According to r2SCAN, CdCsSb (P6₃/mmc, No. 194) has a net spin moment of 0.00 Bohr magnetons per atom.

According to HSE06, Cl₆Mo₄S₈Zn₃ (P312, No. 149) has a computed direct band gap of 2.28 eV.

According to HSE06, SO₂Cl₂ (sulfuryl chloride) (Fdd2, No. 43) has a computed bandgap energy of 5.22 eV.

At the PBEsol level, Al₂Co (Fm3̄m, No. 225) shows a net spin moment of 0.00 Bohr magnetons per atom.

At the r²SCAN, from the optical spectrum level, PdInSb (I4/mmm) shows a Drude plasma frequency of 5.72 eV.

According to r2SCAN, BeMg₂Rh₂Zn (P4/mmm, No. 123) has a computed bandgap energy of 0.00 eV.

According to LDA, AsPd₂Se₃Te₃ (R3, No. 146) has a density of 7.75 g/cm3 and a density of states at the Fermi energy of 0.46 per eV per atom.

At the r2SCAN level, LuNiP (P6̄m2, No. 187) shows a solar absorptance of a flat surface of 51 %, a localised surface plasmon Q factor (−ε1/ε2) for 633 nm light of 0.13 and a R at 633 nm of 55 %.

According to r²SCAN+rVV10, Cs3Pt2Ge2Cl (Pmmn) has a formation energy from the elements of -0.87 eV per atom.

At the r²SCAN+rVV10 level, HgV₂O₆ (mercury(II) metavanadate) (P1̄, No. 2) shows a density of 5.71 g/cm3, an energy relative to competing phases of 29 meV/atom and a cohesive energy of 5.15 eV per atom.

At the r²SCAN+rVV10 level, CdCsLuTe₃ (Cmcm, No. 63) shows a computed bandgap energy of 1.81 eV.

Experimentally, PbI2 (2H, P-3m1) has an electronic permittivity of 6.1 (in the basal plane). According to r2SCAN, 6R-lead(II) iodide (R3̄m, No. 166) has an optical permittivity ε_opt of 5.50.

At the r²SCAN with independent particles and HSE06's gap, at long wavelengths level, NaLi2H3 (Immm) (gap: HSE06, wavelength: 589, thickness: 500) shows a long-wavelength refractive index (IPA) of 1.76 and an IPA birefringence Δn(0) in the static limit of 0.031.

According to HSE06, Li3Sc(BO3)2 (P-3) has a computed direct band gap of 7.01 eV.

According to r²SCAN, from the optical spectrum, F₂IN₃Ti₃ (Pmmm, No. 47) has a Drude plasma frequency of 4.35 eV.

According to r²SCAN+rVV10, Ta3O7F (Amm2) has a min. optical phonon freq. of 22 cm⁻¹ and a highest zone-centre vibrational frequency including the LO shift of 1029 cm⁻¹.

At the r2SCAN level, VW₄ (I4/m, No. 87) shows a volume of 15.3 Å³ per atom.

At the r²SCAN+rVV10 level, Bi₂PbPo₂Te₂ (R3̄m, No. 166) shows a min. optical phonon freq. of 30 cm⁻¹ and a highest zone-centre vibrational frequency including the LO shift of 134 cm⁻¹.

At the r²SCAN+D4 level, BiCdO2I (P21/m) (remark: without LO-TO splitting) shows a highest Γ-point phonon frequency of 527 cm⁻¹.

At the HSE06 level, HgO₄Si₂ (Imma, No. 74) shows a computed direct band gap of 3.62 eV.

At the r2SCAN level, LiO₂Tl (I4₁/amd, No. 141) shows a formation energy from the elements of -1.24 eV per atom.

At the r2SCAN level, spinel cadmium aluminate shows an electron band mass of 0.34 m_e.

According to r²SCAN+rVV10, AgCNO (Cmcm, No. 63) has a formation energy from the elements of 0.37 eV per atom.

According to r2SCAN, Hf₄N₄O (I4/m, No. 87) (wavelength: 633, thickness: 10) has a smallest principal value of ħω_p of 3.73 eV, a middle principal plasma frequency normalised by the highest of 0.54, an energy width ΔE of the transparent range above the lowest plasmon resonance of 0.12 eV, a R at 633 nm of 60 %, a localised surface plasmon Q factor (−ε1/ε2) for 633 nm light of 0.36 and a L* of 76.

According to r²SCAN+rVV10, O₂Te₃Th₂ (P4mm, No. 99) has a net spin moment of 0.00 Bohr magnetons per atom.

According to PBEsol, Ag₁₂Al₂Cd₃Mg₃ (R32, No. 155) has a volume of 17.5 Å³ per atom.

According to r2SCAN, C₂Ca₃Na₁₃P₂ (P4/mmm, No. 123) has a density of 1.28 g/cm3, an energy relative to competing phases of 122 meV/atom, a cohesive energy of 2.32 eV per atom and a density of states at the Fermi energy of 0.42 per eV per atom.

At the HSE06 level, CaF₄Yb (P4/nmm, No. 129) shows a computed direct band gap of 2.27 eV.

At the HSE06 level, CF₂Hf₂O₅ (Amm2, No. 38) shows a static εr of 7.4.

At the r2SCAN level, LaPt₃ (Pm3̄m, No. 221) shows a density of 16.07 g/cm3, an energy relative to competing phases of 141 meV/atom, a cohesive energy of 6.13 eV per atom and a density of states at the Fermi energy of 0.58 per eV per atom.

At the vdW-DF3-opt2 level, InSnSeCl (Pmn21) shows a net spin moment of 0.00 Bohr magnetons per atom.

At the r2SCAN level, GdWH8 (I4mm) shows a net spin moment of 0.80 Bohr magnetons per atom.